Computed values

When splitting of chemisorbed AlHCl into adsorbed AlCl and a hydrogen adatom on Al-terminated θ-CuAl2(001) is calculated with r²SCAN+rVV10//rev-vdW-DF2 (remark: the same calculation in rev-vdW-DF2 missed its lab check), the activation energy from the adsorbed reactant is 0.63 eV.